Simulation summary

r2SCAN+rVV10 gives the reaction Ru(EtCp)2 → C14H17Ru* + H* (by C-H scission, on the surface's metal atoms; Ru(EtCp)2 = bis(ethylcyclopentadienyl)ruthenium) at a full inhibitor layer of aniline (bound by aniline → C6H6N* + ½ H2; 3.9 per nm²) on Mo(110) with a (2×1) array of threefold-coordinated O adatoms at a coverage of 0.5 ML (simulation cell cross-section 1.82 nm²) a Bader charge of the reacting Mo atom at the transition state of 0.62 e, a Bader charge of the reacting C atom at the transition state of -0.25 e and a Bader charge of the reacting H atom at the transition state of -0.31 e.